an O vacancy near the interface of SiO2 on Si0.75Ge0.25(110) strained to Si (2.4 Å into the amorphous SiO2 from interface 1, at a site bonded to 2 Si) was studied in HSE06 (remark: one site in one model; one charge is only metastable; this method missed its lab check), where its ε(+1/0) − E_VBM, Si0.75Ge0.25 equals -2.60 eV, its (+1/0) charge transition level below the CBM of Si0.75Ge0.25 equals 3.49 eV, its (+1/0) charge transition level above the VBM of amorphous SiO2 equals 1.22 eV and its Ec − E(+1/0), amorphous SiO2 equals 6.25 eV.

B on Si's site with added H near the interface of pseudomorphic Si0.75Ge0.25 on Si(001) (7.5 Å into the Si from interface 1) was studied in HISS (remark: one site in one model; one charge is only metastable; the passivant doesn't stay bonded at the defect; the same calculation in HSE06 missed its lab check), where its ε(0/-1) − E_VBM, Si0.75Ge0.25 equals 2.09 eV and its ε(0/-2) − E_VBM, Si0.75Ge0.25 equals 1.39 eV.